ZrO2(-111) (monoclinic, hydroxylated, bridging OH at 4.5 nm⁻²), C atom (bonded to 3 H and N; C-N 1.47 Å; one of 3 alike) of intact adsorbed Zr(NEtMe)4, at a coverage of 0.75/nm²
functional: r²SCAN on r²SCAN+rVV10 geometries
remark: a bond of the surface opens
Bader charge of C (ground state): 0.23 e
Bader charge of C (with the core hole, counting its charge): -0.83 e
adsorbate's gain of Bader electrons with the core hole (which overstates the charge transfer): 0.15
range of the initial-state C 1s shifts over the like atoms (highest less lowest): 0.27 eV

gas-phase ligand transfer Ir(hfacac)(CO)2 + AlCl3 -> IrCl(CO)2 + Al(hfacac)Cl2, hfac: hexafluoroacetylacetonate
functional: r²SCAN-D4//ωB97X-D3(BJ)
remark: not checked against measurements
transition-state enthalpy at 298 K (relative to the separated reactants, singlet path, step 1 of 2): -46.5 kJ/mol

reaction Ni(tmeda)Cl2* → Ni(tmeda)Cl* + Cl* on Ni/Si-terminated NiSi(010) (axes b < a < c), tmeda: tetramethylethylenediamine
functional: rev-vdW-DF2
remark: this method puts whole depositions too far uphill
reaction energy (each species adsorbed separately): -0.71 eV

a-Ga-Zn-O (cation ratio Ga:Zn = 2:1), Ga atom (bonded to 4 O; 2.53 Å from the defect) at an O vacancy (charge +2; the missing O was bonded to 3 Ga; nearest metals Ga at 2.5 Å, Ga at 3.3 Å, Zn at 3.3 Å, Zn at 3.4 Å and Ga at 3.5 Å)
functional: LAK on r²SCAN geometries
remark: such values missed their lab check; a learned potential made the glass; includes a lasting rearrangement of the glass
quadrupole coupling C_Q of ⁷¹Ga: 32.9 MHz

a-In-Ga-O (cation ratio In:Ga = 2:1), In atom (bonded to 5 O at 2.03 to 2.31 Å), pristine structure from quench run 6
functional: r2SCAN meta-GGA
remark: such values missed their lab check, which had only other elements; a learned potential made the glass
quadrupole coupling C_Q of ¹¹⁵In: -310 MHz
field-gradient asymmetry η: 0.63

amorphous In-Ga-Zn oxide (In:Ga:Zn = 4:2:3), O atom (bonded to 3 In and 1 Zn; 3.17 Å from the defect) at an O vacancy holding one H (charge -1; as H on metal; the missing O was bonded to 1 In, 1 Ga and 2 Zn; nearest metals Ga at 1.7 Å, Zn at 1.9 Å, Zn at 1.9 Å, In at 2.6 Å and Ga at 3.2 Å)
functional: r2SCAN meta-GGA
remark: such values missed their lab check; a learned potential made the glass; metals trap two of the electrons, and in HSE06 such forms are almost never as stable as charge +1
quadrupole coupling C_Q of ¹⁷O: 3.07 MHz
field-gradient asymmetry η: 0.51

m-ZrO2 (001) slab in vacuum (P21/c, 6 cation layers), dopants in the middle layers: 1 Y for Zr and 1 interstitial H in a bare 2×1 cell of 54 Å²
functional: r²SCAN on r²SCAN+rVV10 geometries
remark: not checked against measurements
solution energy (taking up bixbyite Y2O3 and H2O and giving off monoclinic ZrO2): 0.020 eV per Y
magnitude of the change on doping in the vacuum-level step: 0.04 eV

amorphous InGaZnO4 bearing 6.9 OH groups per square nanometer, Cl atom (in ClH2OSi; bonded to Si; accepting an H bond from O) of the adsorbed product of the step O-SiHCl2* + H2O → O-SiHCl(OH)* + HCl (earlier: SiHCl3 binds at O-H and loses Cl as HCl), at a coverage of 0.86/nm²
functional: PBEsol ΔSCF on r²SCAN+rVV10 geometries
remark: its lab check passed, but had no case like this; one small patch, and a learned potential made the glass; the surface is metastable, as it has a lower form; the product may have lower forms
core-level Cl 2p3/2 binding energy (from the vacuum level of the adsorbate-free surface, calibrated to one measured line): 204.31 eV

HfN (space group Fm-3m), Br migration by the interstitial mechanism, at rest Br takes a site of N and pushes that atom out, at the highest saddle for diffusion in three dimensions, Br next to 4 N and 4 Hf, host N displaced off the lattice sites
functional: r2SCAN meta-GGA
Bader charge of Br: -0.60 e
Bader volume of Br: 15.2 Å³

α-cristobalite SiO2(101) with 4.9 single silanols per nm², reaction Ga-O-H* + Zr(NMe2)4 → Ga-O-Zr(NMe2)3* + HNMe2 (next cycle's ligand exchange; following O-H* + GaMe3 → O-GaMe2* + CH4 and then O-GaMe2* + H2O → O-GaMe(OH)* + CH4 and then O-GaMe(OH)* + H2O → O-Ga(OH)2* + CH4; the grafted Ga is bonded to one O and one OH of the surface), 1.63 nm² cell
functional: r²SCAN+rVV10
remark: other bonds change too; the starting surface has a lower form
H-N distance at the transition state (a bond that the reaction forms): 1.52 Å
Zr-O distance at the transition state (a bond that the reaction forms): 2.16 Å
O-H distance at the transition state (a bond that the reaction breaks): 1.09 Å
Zr-N distance at the transition state (a bond that the reaction breaks): 2.20 Å
lower bound on the transition state's imaginary frequency: 580 cm-1

hydroxylated monoclinic HfO2(-111) surface (2.3 terminal OH/nm², 2.3 bridging OH/nm²), O atom (bonded to H and C, and to Hf of the surface; donating an H bond to O) of intact adsorbed tBuOH, at a coverage of 0.76/nm²
functional: r²SCAN+rVV10
bond length O-H: 1.00 Å
bond length O-C: 1.46 Å
bond length O-Hf (to the surface): 2.32 Å
hydrogen-bond length from H to its acceptor (donated to O): 1.62 Å
height above the adsorbate-free surface's top heavy atom: 0.4 Å

a free-standing (111) film of 2 cation layers cut from non-polar orthorhombic (Pbcn) Hf0.5Zr0.5O2, indexed on a 4.9 × 5.7 × 5.2 Å cell, Hf and Zr in alternate planes, bare
functional: PBEsol on r²SCAN+rVV10 geometries
remark: not checked against measurements; it may have no barrier to the lower form; only metastable
surface energy (mean of both faces): 1.27 J/m²
magnitude of the difference between its faces' vacuum levels: 0.20 eV